## NH2 adsorbed on Cu(111)
RPBE//rev-vdW-DF2 results
remark: the same calculation in rev-vdW-DF2 missed its lab check
reaction energy of formation from gaseous NH₃ and gaseous H₂: 0.58 eV

## Hf(NH₂)(HF)F on the Hf/N-terminated (100) surface of HfN
r²SCAN+rVV10//rev-vdW-DF2 results
remark: the same calculation in rev-vdW-DF2 missed its lab check; the program warned about an electronic state; some starts fell apart, so it may be short-lived
formation energy ΔEf with respect to solid hafnium and gaseous HF, NH₃ and H₂: -4.37 eV

## CNH₂ on Mo(321)
optB88-vdW//rev-vdW-DF2 results
remark: the same calculation in rev-vdW-DF2 missed its lab check
E_f [CH₄(g)/NH₃(g)/H₂(g) reference]: 0.42 eV

## CH2C(N)NH adsorbed on Ni/Si-terminated NiSi(111)
rev-vdW-DF2 results
remark: this method missed its lab check
E_f [CH₄(g)/NH₃(g)/H₂(g) reference]: 1.44 eV

## an N vacancy near the interface of SiO2 on Si3N4, 5.8 Å into the amorphous Si3N4 from interface 1, at a site bonded to 3 Si, Fermi level at the VBM of amorphous Si3N4, against N2 molecules
HSE results
remark: one site in one model; includes a wider rearrangement of the stack; not checked against measurements
formation energy of the defect with charge q = +1: 0.72 eV
formation energy of the defect with charge q = 0: 2.80 eV
formation energy of the defect with charge q = -3: 13.37 eV

## CH2CHCC adsorbed on Al/Ir-terminated IrAl(110)
RPBE//rev-vdW-DF2 results
remark: the same calculation in rev-vdW-DF2 missed its lab check
reaction energy of formation from gaseous CH₄ and gaseous H₂: 6.47 eV

## surface-bound SiClF₂ on silicon-terminated TaSi₂(101̄2)
rev-vdW-DF2 results
remark: this method missed its lab check
E_f (vs. HF(g), SiH₄(g), HCl(g), H₂(g)): -4.05 eV

## CH₂CC on W(110)
RPBE//rev-vdW-DF2 results
remark: the same calculation in rev-vdW-DF2 missed its lab check
reaction energy of formation from gaseous CH₄ and gaseous H₂: 2.91 eV

## F at an interstitial site in amorphous In-Ga-Zn oxide (In:Ga:Zn = 1:1:4 at. ratio), averaged over sites, EF = CBM, ½F₂ reference
HSE results
remark: a learned potential made the glass; not checked against measurements
formation energy at charge -1: -3.10 eV

## SiHCl adsorbed on Si-terminated TiSi(210) (axes b < c < a)
r²SCAN+rVV10//rev-vdW-DF2 results
remark: the same calculation in rev-vdW-DF2 missed its lab check
E_f [SiH₄(g)/HCl(g)/H₂(g) reference]: -1.57 eV

## In substituting for Al near the a-Al₂O₃/a-InGaZnO₄ interface, 0.8 Å into the amorphous Al2O3 from interface 1, at a site bonded to 4 O, Fermi level at the VBM of amorphous InGaZnO4, against tetragonal In and fcc Al
r²SCAN results
remark: one site in one model; not converged with the cell's size; not checked against measurements
formation energy of the defect with charge q = 0: 4.74 eV

## IrO on Ir(211)
rev-vdW-DF2 results
remark: this method missed its lab check
formation energy relative to Ir(s), H₂O(g) and H₂(g): 0.21 eV

## CH₂CH adsorbate on the mixed molybdenum/nitrogen termination of beta-Mo₂N(001)
RPBE//rev-vdW-DF2 results
remark: the same calculation in rev-vdW-DF2 missed its lab check
reaction energy of formation from gaseous CH₄ and gaseous H₂: 2.31 eV

## cyclo[C(CH(CH3)2)CH2CH2CH(CH3)CHCH] adsorbed on Ru(10-11)
rev-vdW-DF2 results
remark: this method missed its lab check
reaction energy of formation from gaseous CH₄ and gaseous H₂: 5.62 eV

## CH₃C on Pt(111)
optB88-vdW//rev-vdW-DF2 results
remark: the same calculation in rev-vdW-DF2 missed its lab check
reaction energy of formation from gaseous CH₄ and gaseous H₂: 0.83 eV

## CH₂N on the N/Ti-terminated (100) surface of TiN
optB88-vdW//rev-vdW-DF2 results
remark: the same calculation in rev-vdW-DF2 missed its lab check
E_f [CH₄(g)/NH₃(g)/H₂(g) reference]: 1.66 eV

## oxygen vacancy in amorphous In–Ga–Zn–O (In:Ga:Zn = 3:2:1), averaged over sites, EF = CBM, ½O₂ reference
DD-PBE0 results
remark: a learned potential made the glass; not checked against measurements; some of its traps are shallow in r2SCAN, and may ionise in a larger cell
formation energy at charge 0: 3.59 eV

## chain-C6 adsorbed on Al/Co-terminated CoAl(110), chain-C6: a chain of bare carbon atoms
rev-vdW-DF2 results
remark: this method missed its lab check
reaction energy of formation from gaseous CH₄ and gaseous H₂: 9.91 eV

## one added water molecule (whole or as two hydroxyls) in amorphous In-Zn oxide (In:Zn = 1:3), at a site beside a void where it rests at charge 0 as two hydroxyls, with O bonded to Zn at 2.01 Å, Zn at 2.04 Å, Zn at 2.06 Å, and O bonded to Zn at 2.04 Å, Zn at 2.08 Å, Zn at 2.09 Å, Fermi level at the conduction band minimum, against water vapour
HSE06 (relaxed in HSE06) results
remark: a learned potential made the glass; not checked against measurements, and a related check on crystals missed; without dispersion; one site in one model
formation energy at charge 0: -1.32 eV

## F on O's site in amorphous In-Ga-Zn oxide (In:Ga:Zn = 2:2:1), mean over sites, Fermi level at the conduction band minimum, against ½F2 and ½O2
HISS results
remark: a learned potential made the glass; not checked against measurements; some sites trap no further electrons
formation energy at charge +1: -0.62 eV

## vacant O site near the boundary between non-crystalline HfO₂ and non-crystalline InGa₃Zn₂O₈, layer: amorphous InGa₃Zn₂O₈, distance from interface 1: 2.5 Å, bonded atoms: 2 Ga + 1 In, Fermi level: VBM of a-InGa₃Zn₂O₈, reference: O₂ molecules
HSE results
remark: one site in one model; not converged with the cell's size; not checked against measurements
formation energy of the defect with charge q = +1: 0.78 eV

## oxygen interstitial (O_i) in amorphous In-Ga oxide with In:Ga = 3:1, at a site where it rests at charge 0 as a peroxide ion, with O bonded to In at 2.16 Å, In at 2.25 Å, In at 2.45 Å, and O bonded to Ga at 2.01 Å, In at 2.10 Å, Fermi level at the conduction band minimum, against ½O2
HSE results
remark: a learned potential made the glass; not checked against measurements, and a related check on crystals missed; a single hole may be bound too weakly; one site in one model; a lower form of another sort isn't counted
formation energy at charge -1: 0.96 eV

## an O vacancy holding one H in amorphous InGaZnO4 (cooled at 3 K/ps), mean over 3 sites with 1 In + 1 Ga + 2 Zn around the site, Fermi level at the conduction band minimum, against ½O2 and ½H2
HSE results
remark: a learned potential made the glass; not checked against measurements
formation energy at charge +1: 3.24 eV

## interstitial N₂ molecule in a-InGaO with In:Ga = 1:5, mean for sites next to voids, Fermi energy at the conduction band edge, with respect to gaseous N₂
HSE results
remark: a learned potential made the glass; not checked against measurements; without dispersion
formation energy at charge 0: 1.36 eV

## one added water molecule (whole or as two hydroxyls) in amorphous In-Zn oxide (In:Zn = 2:1), at a site beside a void where it rests at charge 0 as two hydroxyls, with O bonded to In at 2.19 Å, In at 2.22 Å, In at 2.29 Å, and O bonded to In at 2.14 Å, In at 2.22 Å, In at 2.50 Å, Fermi level at the conduction band minimum, against water vapour
HSE results
remark: a learned potential made the glass; not checked against measurements, and a related check on crystals missed; without dispersion; one site in one model
formation energy at charge 0: -0.63 eV

## vacant O site near the boundary between non-crystalline Al₂O₃ and non-crystalline InGa₃Zn₂O₈, d = 3.2 Å from interface 1 into a-Al₂O₃, local coordination 4 × Al, EF = EV (a-InGa₃Zn₂O₈), μ ref. O₂ molecule
HSE results
remark: one site in one model; not checked against measurements
formation energy of the defect with charge q = +1: 2.76 eV
formation energy of the defect with charge q = 0: 6.66 eV

## Zn(C₂H₅) on Rh(111)
RPBE//rev-vdW-DF2 results
remark: the same calculation in rev-vdW-DF2 missed its lab check
formation energy relative to Zn(s), CH₄(g) and H₂(g): 0.92 eV

## Al(iPr-amd)(C2H5) adsorbed on Al-terminated θ-CuAl2(001), iPr-amd: N,N'-diisopropylacetamidinate
RPBE//rev-vdW-DF2 results
remark: the same calculation in rev-vdW-DF2 missed its lab check
formation energy ΔEf with respect to solid aluminum and gaseous CH₄, NH₃ and H₂: 9.70 eV

## interstitial H near the interface of amorphous SiO2 on amorphous InGaZnO4 (model 2), 1.5 Å into the amorphous SiO2 from interface 1, bonded to 1 O at charge +1, bonded to 1 O at charge -1, Fermi level at the VBM of amorphous InGaZnO4, against H2 molecules
r²SCAN results
remark: one site in one model; the H stays a proton, with its electrons on the stack's own atoms; not checked against measurements
formation energy of the defect with charge q = 0: 0.85 eV

## an interstitial N2 molecule in amorphous In-Ga-Zn oxide (In:Ga:Zn = 2:3:1), at a site beside a void where it rests at charge 0 as an N2 molecule, with N bonded to In at 2.53 Å, and N bonded to no metal, Fermi level at the conduction band minimum, against N2 gas
HSE results
remark: a learned potential made the glass; not checked against measurements; without dispersion; one site in one model
formation energy at charge 0: 1.63 eV

## Sc(CH3CH(CH2)CH3)Cp2 adsorbed on Al/Sc-terminated Al3Sc(111)
RPBE//rev-vdW-DF2 results
remark: the same calculation in rev-vdW-DF2 missed its lab check; a pose with a barely broken bond is lower; some starts fell apart, so it may be short-lived
formation energy relative to Sc(s), CH₄(g) and H₂(g): 14.71 eV

## O₂_i molecule in a-In-Ga-Zn-O at an In:Ga:Zn atomic ratio of 1:2:1, referenced to O₂ gas with the Fermi level at the bottom of the conduction band, in the configuration beside a void that for defect charge 0 is triplet O₂, one oxygen atom bonded to no metal and the other to zinc at 2.32 Å
HSE06 (relaxed in HSE06) results
remark: a learned potential made the glass; not checked against measurements, and a related check on crystals missed; without dispersion; one site in one model
formation energy at charge 0: 1.62 eV
formation energy at charge -1: 0.60 eV
formation energy at charge -2: 0.01 eV